Simulation summary

1. polar orthorhombic (Pca21) HfO2, (011) film at -3% biaxial strain, single domain, axis 1 the long one and 3 along the polarization as counted from fluorite: DFT-PBEsol (remark: not checked against measurements) substrate-clamped piezoelectric constant d33,f in the out-of-plane direction -0.09 pm/V
2. cation-deficient wurtzite Al0.75Sc0.25N with 2.08% of cation sites vacant to compensate Zr on 6.25% of cation sites, (0001) film, ε_xx = ε_yy = +2%, single SQS cell (Al32Sc12Zr3N48), single ferroelectric domain: DFT-r2SCAN (remark: the same calculation in r2SCAN+rVV10 missed its lab check; functionals disagree widely) substrate-clamped piezoelectric constant d33,f in the out-of-plane direction 17.53 pm/V
3. calcium-doped ZrO2 in the polar Pca2_1 phase, Ca on 3.12% of cation sites with compensating V_O on 1.56% of O sites, biaxially strained (+2%) (001) film, one Zr31CaO63 special quasi-random supercell, monodomain state, direction 1 the long axis and direction 3 the polar axis, with P measured from fluorite: DFT (LDA) (remark: not checked against measurements) substrate-clamped piezoelectric constant d33,f in the out-of-plane direction -6.42 pm/V
4. calcium-doped HfO2 in the polar Pca2_1 phase, Ca on 3.12% of cation sites with compensating V_O on 1.56% of O sites, biaxially strained (-3%) (001) film, one Hf31CaO63 special quasi-random supercell, monodomain state, direction 1 the long axis and direction 3 the polar axis, with P measured from fluorite: DFT-r2SCAN (remark: not checked against measurements; functionals disagree widely) substrate-clamped piezoelectric constant d33,f in the out-of-plane direction -0.62 pm/V
5. wurtzite Al0.75Sc0.25N with Y on 8.33% of the cation sites, (0001) film at 0% biaxial strain, one quasi-random Al32Sc12Y4N48 cell, single domain: DFT-PBEsol (remark: the same calculation in r2SCAN+rVV10 missed its lab check) substrate-clamped piezoelectric constant d33,f in the out-of-plane direction 12.61 pm/V
6. magnesium-doped HfO2 in the polar Pca2_1 phase, Mg on 3.12% of cation sites with compensating V_O on 1.56% of O sites, biaxially strained (+1%) (111) film, one Hf31MgO63 special quasi-random supercell, monodomain state, direction 1 the long axis and direction 3 the polar axis, with P measured from fluorite: r2SCAN+rVV10 (remark: not checked against measurements) substrate-clamped piezoelectric constant d33,f in the out-of-plane direction -1.00 pm/V
7. wurtzite AlN alloyed with Mg and Ta at 16.7% and 8.33% of the cation sites, respectively, (0001) film, ε_xx = ε_yy = -3%, single SQS cell (Al36Mg8Ta4N48), single ferroelectric domain: DFT-r2SCAN (remark: the same calculation in r2SCAN+rVV10 missed its lab check) substrate-clamped piezoelectric constant d33,f in the out-of-plane direction 2.97 pm/V
8. polar orthorhombic (Pca21) Hf0.5Zr0.5O2 with Ce on 6.25% of the cation sites, biaxially strained (-2%) (001) film, one Hf15Zr15Ce2O64 special quasi-random supercell, monodomain state, direction 1 the long axis and direction 3 the polar axis, with P measured from fluorite: DFT-PBEsol (remark: not checked against measurements) substrate-clamped piezoelectric constant d33,f in the out-of-plane direction -2.29 pm/V
9. magnesium-doped Hf0.5Zr0.5O2 in the polar Pca2_1 phase, Mg on 6.25% of cation sites with compensating V_O on 3.12% of O sites, biaxially strained (-2%) (001) film, one Hf15Zr15Mg2O62 special quasi-random supercell, monodomain state, direction 1 the long axis and direction 3 the polar axis, with P measured from fluorite: r2SCAN+rVV10 (remark: not checked against measurements) substrate-clamped piezoelectric constant d33,f in the out-of-plane direction 0.38 pm/V
10. o-HfO2:Si (Pca2₁, 6.25% of cations) with the dopants filling successive neighbouring cation planes stacked along [010], zero stress, Hf30Si2O64 supercell, single domain, axis 1 ∥ long axis, axis 3 ∥ P (fluorite reference): DFT-PBEsol (remark: not checked against measurements; linear only in small strains) d33,f (clamped film, along c) -4.78 pm/V
11. wurtzite GaN doped with 33.3% La on the cation sites, (0001) film, ε_xx = ε_yy = +3%, single SQS cell (Ga32La16N48), single ferroelectric domain: DFT (LDA) (remark: the same calculation in r2SCAN+rVV10 missed its lab check) substrate-clamped piezoelectric constant d33,f in the out-of-plane direction 6.40 pm/V
12. wurtzite GaN doped with 33.3% Sc on the cation sites, (0001) film, ε_xx = ε_yy = +2%, single SQS cell (Ga32Sc16N48), single ferroelectric domain: DFT-PBEsol (remark: the same calculation in r2SCAN+rVV10 missed its lab check) substrate-clamped piezoelectric constant d33,f in the out-of-plane direction 13.91 pm/V